Formula	Space group	Case	Method	Remark	Mean radial displacement of the defect's first coordination shell (positive outward) [Å]	Displacement d_max of the most displaced host atom [Å]
Y2H2BrI3	P3m1	neutral H vacancy (site 1 of 2), 32-atom cell	r²SCAN+D3(BJ)	-	0.063	0.064
MoVS2Se2	P-6m2	neutral V vacancy, 24-atom cell	r²SCAN+D3(BJ)	doubtful: the cell, or its vacuum, may be too small for this result	0.134	0.651
Fe6GeSi	P4/mmm	neutral Fe vacancy (next to 8 Fe, 2 Ge and 2 Si), 32-atom cell	r2SCAN meta-GGA	-	-0.030	0.059
MgLaPtGe2	I-4m2, tetragonal	neutral germanium monovacancy, 25 atoms/cell	r2SCAN meta-GGA	-	-0.213	0.617
Fe3PtAl4	P4/mmm, tetragonal	neutral platinum on the iron site (site 2 of 3), 32 atoms/cell	DFT (PBEsol)	-	0.068	0.069
HfPt2S3Se3	P3m1, trigonal	neutral sulfur on the platinum site (next to 6 S), 36 atoms/cell	r²SCAN+D3(BJ)	-	0.083	0.090
ScCu2Zn10	P-1, triclinic	neutral zinc monovacancy (12-fold site), 26 atoms/cell	r2SCAN meta-GGA	-	-0.042	0.157
Hf3Zr3GaBi2	P-62m, hexagonal	neutral hafnium on the zirconium site, 27 atoms/cell	r2SCAN meta-GGA	-	-0.005	0.011
Y2Sc3InN6	Pm, monoclinic	neutral indium on the scandium site (site 2 of 3), 24 atoms/cell	r2SCAN meta-GGA	-	0.059	0.081
HfZrSe2Te2	Pm, monoclinic	neutral tellurium monovacancy (site 1 of 4), 24 atoms/cell	r²SCAN+D3(BJ)	-	0.312	0.426
CaScCu2Ga2	P-3m1	neutral Ca vacancy, 36-atom cell	r2SCAN meta-GGA	-	-0.009	0.038
In4Al3Sb7	Cm, monoclinic	neutral indium monovacancy (site 1 of 4), 42 atoms/cell	r2SCAN meta-GGA	-	-0.385	0.435